First-principles data

Crystal, Symmetry, experiment, Theory, Remark, Formation energy [eV/atom]
AlNaO8Se2, C2/m, -, DFT (PBEsol), -, -1.39
Co3MoSi4, R3, -, DFT (r2SCAN), -, -0.31
Cu4HfZr, F-43m, -, DFT (r2SCAN), -, -0.07
Mo4PdSi5, P4/mmm, -, vdW-DF-C09, doubtful: it includes the strain energy of another functional's geometry, -0.20
In2NZr2, R-3m, -, DFT (r2SCAN), -, -0.97
N3NbZr2, Immm, -, SOGGA, -, -1.72
Li7O6Ta, R3, -, r2SCAN+D3(BJ), doubtful: it includes the strain energy of another functional's geometry, -2.43
Au4Sn, I4/m, -, r2SCAN+rVV10, doubtful: it includes the strain energy of another functional's geometry, -0.02
Cu3PtRh2, Amm2, -, DFT (PBEsol), -, 0.04
B2Bi2CaS8Sr, Cm, -, DFT (PBEsol), -, -0.90
Ba2Li2S2Se3Zr, C2/m, -, rSCAN, doubtful: it includes the strain energy of another functional's geometry, -1.91
B4GaMo, P6/mmm, -, DFT (PBEsol), -, -0.01
MgNiPdSc, F-43m, -, PET-OMat-S (machine-learned potential), -, -0.57
CdMg2Se4Zn, R3m, -, DFT (PBEsol), -, -0.84
Au3Mg2Y2Zn, I4mm, -, vdW-DF, -, -0.64
AlIn4PSb4, R3m, -, DFT (r2SCAN), -, -0.24
GeO8Si2Sn, Immm, -, DFT-LDA, -, -2.52
Al2CuV, P4/mmm, -, DFT (r2SCAN), -, -0.30
ScW10Y, C2/m, -, WC, doubtful: it includes the strain energy of another functional's geometry, 0.19
Pt5Zr, Cmmm, -, SevenNet-0 (machine-learned potential), -, -0.67
Sc3InS6, R3, -, DFT (r2SCAN), -, -1.83
Cd3Sn2Te5, C2/m, -, DFT-LDA, -, -0.26
HfS3Se5Sn3, P3m1, -, SCAN, doubtful: it includes the strain energy of another functional's geometry, -0.69
Mg2CuInSe4, Cm, -, optB88-vdW, -, -0.87
Ca2SSe2Zn, Cmc21, -, WC, doubtful: it includes the strain energy of another functional's geometry, -1.49
CuRh2Zr, Fm-3m, -, DFT (r2SCAN), -, -0.58
Ba2HfTaO6, Fm-3m, -, DFT-LDA, -, -3.58
alpha-SiZr, Pnma, "formation enthalpy -35.3 kcal/mol (B27, 298 K)", DFT (r2SCAN), -, -0.99
ReTe2, P63/mmc, -, optB88-vdW, -, 0.24
O8PdPtRu2, Immm, -, DFT (PBEsol), -, -0.82
Hg7S3Te4, Imm2, -, DFT (r2SCAN), -, -0.19
CIn2S, I-42d, -, DFT (PBEsol), -, 0.14